First-principles data

Calculations on CdIn4As4Se in Cm with r2SCAN+rVV10 yield a bulk elastic modulus of 58 GPa. With r2SCAN meta-GGA, we obtain for trigonal Pd5Al6 in P-3m1 a mean atomic volume of 15.0 A^3/atom.